formula, space group, theory, result
Au4MnHf, C2/m, r2SCAN, NN Mn–Au separation 2.82 Å; nearest-neighbour spacing d(Au–Au) 2.84 Å; NN Hf–Au separation 2.86 Å
orthorhombic L-cysteine (C3H7NO2S), -, r2SCAN+rVV10, NN H–N separation 1.03 Å; NN C–H separation 1.09 Å; NN C–O separation 1.25 Å; NN H–S separation 1.36 Å